Sc$_6$B$_2$TlSn [Fm$\bar{3}$m, No. 225]; PBE; near-Fermi-level density of states (DOS, window half-width ≈ 0.4 eV): 0.522 states/eV per atom
WTiO$_4$ [Cm, No. 8]; r2SCAN; near-Fermi-level density of states (DOS, window half-width ≈ 0.4 eV): 0.188 states/eV per atom
ordered TiSi$_{0.75}$Ge$_{0.25}$ [Pmmm, No. 47]; SCAN; near-Fermi-level density of states (DOS, window half-width ≈ 0.4 eV): 0.549 states/eV per atom
CoNi3Si8 [Cmmm], neutral Si vacancy (next to 4 Ni), 24-atom cell; r2SCAN; near-Fermi-level density of states (DOS, window half-width ≈ 0.4 eV): 0.243 states/eV per atom
ordered Hf$_{0.6}$Ti$_{0.4}$N [R$\bar{3}$m, No. 166], substitutional carbon impurity at the nitrogen site (site 2 of 3), 20% C; PBE; near-Fermi-level density of states (DOS, window half-width ≈ 0.4 eV): 0.362 states/eV per atom
KSnO3 [P4mm]; r2SCAN (remark: doubtful); near-Fermi-level density of states (DOS, window half-width ≈ 0.4 eV): 0.742 states/eV per atom
Cu$_3$Ni [Pm$\bar{3}$m, No. 221]; LAK (remark: doubtful); near-Fermi-level density of states (DOS, window half-width ≈ 0.4 eV): 0.541 states/eV per atom
SnGe$_2$ [P3m1, No. 156]; TPSS; near-Fermi-level density of states (DOS, window half-width ≈ 0.4 eV): 0.092 states/eV per atom
In$_2$Ga$_4$AsSb$_5$ [Pm, No. 6], substitutional tin impurity at the antimony site (site 4 of 5), 20% Sn; PBEsol; near-Fermi-level density of states (DOS, window half-width ≈ 0.4 eV): 0.161 states/eV per atom
L12 YAl$_3$; PBEsol; near-Fermi-level density of states (DOS, window half-width ≈ 0.4 eV): 0.312 states/eV per atom
ordered Hf$_{0.2}$Ti$_{0.8}$N [R$\bar{3}$m, No. 166]; r2SCAN; near-Fermi-level density of states (DOS, window half-width ≈ 0.4 eV): 0.399 states/eV per atom
WGeSi [Cm, No. 8]; LAK; near-Fermi-level density of states (DOS, window half-width ≈ 0.4 eV): 0.127 states/eV per atom
Fe$_6$AlAsN$_2$ [I$\bar{4}$2m, No. 121]; r2SCAN; near-Fermi-level density of states (DOS, window half-width ≈ 0.4 eV): 0.698 states/eV per atom; spin polarization near E$_F$: -44.26 %; largest local spin magnetic moment μ$_{spin}$: 2.003 Bohr magnetons
ordered ZrS$_{1.5}$Se$_{0.5}$ [P3m1, No. 156], substitutional arsenic impurity at the sulfur site (site 2 of 3), 1 in 12; r2SCAN+rVV10 (remark: doubtful); near-Fermi-level density of states (DOS, window half-width ≈ 0.4 eV): 0.263 states/eV per atom
AlB2-type ZrB$_2$, neutral missing zirconium atom, 24-atom cell; PBEsol; near-Fermi-level density of states (DOS, window half-width ≈ 0.4 eV): 0.189 states/eV per atom
TiVSi$_4$ [C2, No. 5]; PBEsol; near-Fermi-level density of states (DOS, window half-width ≈ 0.4 eV): 0.483 states/eV per atom
TaSnS$_2$Se$_2$ [P3m1, No. 156], substitutional chlorine impurity at the selenium site (next to 3 Ta), 25% Cl; LDA (VWN); near-Fermi-level density of states (DOS, window half-width ≈ 0.4 eV): 0.345 states/eV per atom
Ta$_4$CP$_3$ [Pm$\bar{3}$m, No. 221]; PBE+rVV10L; near-Fermi-level density of states (DOS, window half-width ≈ 0.4 eV): 0.543 states/eV per atom
TaSiC2 [P3m1], neutral Si vacancy (site 2 of 4), 48-atom cell; PBE; near-Fermi-level density of states (DOS, window half-width ≈ 0.4 eV): 0.312 states/eV per atom
LaIr$_3$Ge$_2$ [P6/mmm, No. 191], neutral missing lanthanum atom, 36-atom cell; r2SCAN; near-Fermi-level density of states (DOS, window half-width ≈ 0.4 eV): 0.380 states/eV per atom
NbW$_3$Se$_8$ [P$\bar{6}$m2, No. 187]; r2SCAN; near-Fermi-level density of states (DOS, window half-width ≈ 0.4 eV): 0.228 states/eV per atom
Ti$_3$AlC [R$\bar{3}$m, No. 166]; r2SCAN+D3(BJ)-ATM; near-Fermi-level density of states (DOS, window half-width ≈ 0.4 eV): 0.624 states/eV per atom
HfAl2 [Fd-3m]; WC; near-Fermi-level density of states (DOS, window half-width ≈ 0.4 eV): 0.381 states/eV per atom
Hf$_3$ZrAl$_4$N$_8$ [P$\bar{3}$m1, No. 164]; PBEsol; near-Fermi-level density of states (DOS, window half-width ≈ 0.4 eV): 0.225 states/eV per atom
RuNiCu$_2$Al$_4$ [Cmmm, No. 65], substitutional palladium impurity at the copper site, 25% Pd; PBE; near-Fermi-level density of states (DOS, window half-width ≈ 0.4 eV): 0.373 states/eV per atom
La$_3$In$_8$Pb [Pmmm, No. 47], substitutional cadmium impurity at the indium site (site 3 of 5), 6.25% Cd; PBE+D3 (remark: doubtful); near-Fermi-level density of states (DOS, window half-width ≈ 0.4 eV): 0.466 states/eV per atom
CdO [Fm$\bar{3}$m, No. 225]; PBE; near-Fermi-level density of states (DOS, window half-width ≈ 0.4 eV): 0.051 states/eV per atom
FeB-type TiSi [Pnma], Ge substituting for Si, 25% Ge; PBE; near-Fermi-level density of states (DOS, window half-width ≈ 0.4 eV): 0.431 states/eV per atom
ZrRe$_2$ [P6$_3$/mmc, No. 194], neutral missing rhenium atom (site 1 of 2), 36-atom cell; PBE; near-Fermi-level density of states (DOS, window half-width ≈ 0.4 eV): 0.897 states/eV per atom
Ru$_2$Al$_3$ [I4/mmm, No. 139], substitutional gallium impurity at the aluminum site (next to 9 Al and 5 Ru), 6.67% Ga; PBE; near-Fermi-level density of states (DOS, window half-width ≈ 0.4 eV): 0.338 states/eV per atom
ε-TaN [P$\bar{6}$2m, No. 189]; SCAN; near-Fermi-level density of states (DOS, window half-width ≈ 0.4 eV): 0.108 states/eV per atom
Cu$_2$TlTe$_2$ [I4/mmm, No. 139], neutral missing thallium atom, 25-atom cell; rSCAN; near-Fermi-level density of states (DOS, window half-width ≈ 0.4 eV): 0.366 states/eV per atom